Simulation summary

At the PBE0-D3(BJ)/SMD//B3LYP-D4 level, the aqueous oxidation of the Si-Si bond of Si(SiH3)(OH)2-SiH3 (a cluster model of silicon) by H2O2 with F⁻ (microsolvated by 3 additional waters, 1 M etchant with its components preassociated, oxidation via a stepwise route) (remark: this method missed its lab check) shows a Gibbs energy barrier at 25 °C (largest rise from the reactants or any minimum reached first) of 53.5 kJ/mol and a log10 of the Eyring rate per bond in s⁻¹ (25 °C, 1 mol/L of preassociated etchant) of 3.4. At the r²SCAN level, the asymmetric 48.9° grain boundary (1 -4 0)/(-10 -2 7) (Σ51) in fluorite CoSi2 (remark: not checked against measurements) shows a grain boundary energy of 1.48 J/m².